First-principles data

When Ni3PtGeSi (space group #156) is calculated with PBEsol, the a is 3.933 Å and the cell length c is 11.17 Å.
We ran PBEsol on CdHgScNa (space group #99) and found that its a is 3.474 Å, its cell length c is 7.467 Å, its ρ_calc is 7.021 g/cc, its average nearest-neighbour interatomic distance is 3.023 Å and its minimum distance between any two atoms is 2.946 Å.
When Al6Zn (space group #166) is calculated with PBE, the a is 2.855 Å and the cell length c is 48.55 Å.
We ran r2SCAN on N_O (next to 1 Mg and 3 Zn) in ordered Mg0.5Zn0.5O (space group #156) (8.33% N) and found that its a is 3.285 Å, its cell length c is 5.079 Å, its average bond length at the dopant site (4 nearest neighbors) is 1.998 Å and its volumetric strain based on volume per atom is 0.479 %.